Simulation summary

CuCr(NH3)4O4 (space group C2/c) by r²SCAN+rVV10 → formation energy -0.74 eV per atom
NbNi6Zn5 (space group P2/m) by DFT-r2SCAN → formation energy -0.23 eV per atom
Ca2NiRhGe4 (space group Amm2) by DFT-r2SCAN → formation energy -0.59 eV per atom
RbAc(HF2)2F2 (space group C2/c) by DFT-r2SCAN → formation energy -3.11 eV per atom
Ag3GaAl4 intermetallic (space group Pmn21) by DFT-r2SCAN → formation energy 0.07 eV per atom
CeFe(PO4)2 (space group P-3) by r²SCAN+U → formation energy -2.74 eV per atom
radium zirconium selenide Ra2ZrSe4 (space group I4/mmm) by r²SCAN+rVV10 → formation energy -2.02 eV per atom
Rb3CePr2Se6 (space group C2/m) by r²SCAN+rVV10 → formation energy -2.02 eV per atom
protactinium fluoride Pa2F9 (space group I-43m) by DFT-r2SCAN → formation energy -4.13 eV per atom
erbium iridium boride ErIr3B2 (space group P6/mmm) by DFT-r2SCAN → formation energy -0.77 eV per atom
cerium palladium germanide Ce2Pd3Ge5 (space group Ibam) by DFT-r2SCAN → formation energy -0.78 eV per atom
potassium gold phosphide K5AuP2 (space group P63/mmc) by r²SCAN+rVV10 → formation energy -0.49 eV per atom
MoRuRhPt (space group Pmmm) by DFT-r2SCAN → formation energy -0.18 eV per atom
Li3LaTe3 (space group R-3) by r²SCAN+rVV10 → formation energy -1.40 eV per atom
Cs4AuSb (space group C2/c) by DFT-r2SCAN → formation energy -0.46 eV per atom
Y4FeAl intermetallic (space group C2/m) by DFT-r2SCAN → formation energy -0.08 eV per atom